DFT results

Q: What does r2SCAN meta-GGA give for orthorhombic Sn3PtLa [Cmmm]?
A: The plasma frequency is 3.64 eV, the √⟨v_F²⟩ is 7.13 ×10⁵ m/s, the product of electrical resistivity ρ and carrier mean free path λ is 28.2 ×10⁻¹⁶ Ω m², the plasma frequency along the direction where it is lowest is 2.01 eV, the maximum plasma energy ħω_p is 4.35 eV and the ρλ along the most favorable axis is 19.3 ×10⁻¹⁶ Ω m².

Q: What does HSE06 hybrid DFT give for orthorhombic BeZnSi2O6 [Ibam]?
A: The computed lowest direct bandgap is 6.44 eV and the computed E_g^SOC is 5.99 eV.